[harmonic transition-state theory on RPBE//rev-vdW-DF2] SiBr3* → SiBr2* + Br* on the Si-terminated Mo5Si3(110) surface (remark: further bonds break past the saddle): log10 of the forward rate constant in s⁻¹ at 200 °C = 11.7, log10 of the forward rate constant in s⁻¹ at 300 °C = 11.9, log10 of the forward rate constant in s⁻¹ at 400 °C = 12.0, log10 kb (s⁻¹ per site, unit coverages) at 300 °C = -0.5
[harmonic transition-state theory on RPBE//rev-vdW-DF2] reaction Si3H8* → SiH3SiH2* + SiH3* on Si-terminated IrSi(011) (axes b < a < c) precovered with 5.1 F per nm², 1.57 nm² cell (remark: an adsorbed state may be short-lived; it may split as it lands; the surface itself rearranges; only an estimate, as no saddle converged; further bonds break past the saddle; the reactant is unbound in this method, so this means little): log10 of the forward rate constant in s⁻¹ at 200 °C = 5.6, log10 of the forward rate constant in s⁻¹ at 300 °C = 6.7, log10 of the forward rate constant in s⁻¹ at 400 °C = 7.4